Computed values

a-Si2N2O with NH2, OH and NH surface densities of 1.7, 3.4 and 3.4 nm⁻², Si3H8 adsorbed, slab cell with a surface area of 1.18 nm² by transition-state theory on HSE06-D3(BJ)//r²SCAN+rVV10 (remark: not checked against measurements; one patch of a glass that a learned potential made; the slab has a lower form) -> Arrhenius activation energy of molecular desorption (250 °C) 0.62 eV, log10 of the rate constant of molecular desorption in s⁻¹ (150 °C) 9.9, log10 of the rate constant of molecular desorption in s⁻¹ (250 °C) 11.3, log10 of the rate constant of molecular desorption in s⁻¹ (350 °C) 12.3, log10 of the rate constant of molecular desorption in s⁻¹ (450 °C) 12.9
reaction Al(Me-amd)(CH3)2* → Al(Me-amd)(CH3)* + CH3* on Ru(10-11), Me-amd: N,N'-dimethylacetamidinate by optB88-vdW//rev-vdW-DF2 (remark: the same calculation in rev-vdW-DF2 missed its lab check; the saddle is mainly another motion than the bond's breaking) -> activation barrier from the adsorbed reactant 0.03 eV, energy of the transition state relative to the gas-phase reactant -2.90 eV
Si–H bond scission in adsorbed SiH on Rh(211) with a Si precoverage of 20.6 × 10^14 cm⁻², lateral cell area: 1.07 nm² by rev-vdW-DF2 (remark: this method missed its lab check on clean surfaces' barriers; the surface itself rearranges; the layer rearranges into a lower form than its reference; the layer has a lower arrangement that the search missed; the barrier may be too high, as the path starts above the reactants' lowest state; counts from the reactant's rearranged layer; the top may be too high, as its layer is in a higher form than the reactant's; a lower path, on which other bonds change too, may exist) -> activation barrier from the adsorbed reactant 1.24 eV
individual Ru atom on a free-standing 1H-WS2 monolayer in which O occupies one S site of the upper S plane, adatom binding site reached from the lower side by r²SCAN+rVV10 -> Bader charge of Ru 0.38 e, Hirshfeld moment of Ru 1.39 μB, net spin moment 2 μB, shortest Ru-S distance 2.25 Å, shortest Ru-W distance 2.71 Å
GaN, F_i–O_N center, charge +1, spin 1/2, about C1 symmetry, nucleus: O with 4 Ga at 1.94 to 2.14 Å, part of the defect, 3.91 Å from the atom with the most spin by HSE06 (remark: this charge is never the stable one) -> principal ¹⁷O hyperfine value (smallest in size) -0.41 MHz, principal ¹⁷O hyperfine value (middle in size) 0.65 MHz, principal ¹⁷O hyperfine value (largest in size) 0.74 MHz, core-polarization part of the isotropic ¹⁷O hyperfine coupling 0.16 MHz
P substituting for Al at the coincidence interface of Al-terminated θ-CuAl2(001) with two sheets of graphene, 1 solute per 1.08 nm², 3:20 surface-cell coincidence, twist 15°, graphene strain 3.5% and -0.4% by RPBE+D4 (remark: the same calculation in r2SCAN missed its lab check; an idealized interface, with no sites tried inside the graphene) -> Rice-Wang change in the work of separation per solute atom (negative if embrittling) (solute on the CuAl2 fracture surface) 0.00 eV
OH-covered a-SiO2 with 4.1 OH nm⁻², reaction O-H* + HfCl4 → O-HfCl3* + HCl (first ligand exchange), lateral cell area of 1.45 nm² by r²SCAN+rVV10 (remark: one patch of a glass that a learned potential made; the reference surface relaxed to a lower form) -> length of the new Hf-O bond in the product 2.21 Å
initially clean buckled-dimer Si(100)-p(2×2) with 10.2 Cl atoms added per nm², one impact of a neutral 25 eV Ar atom, incident along the normal, on a line that passes 1.95 Å from Cl 1.1 Å below the top and 1.75 Å from Si 4.3 Å below the top, slab at 0 K, at the moment of the greatest force on the projectile by RPBE on r²SCAN geometries (remark: not checked against measurements; one trajectory, not a mean) -> potential energy (relative to the slab at rest and the projectile far away) 14.35 eV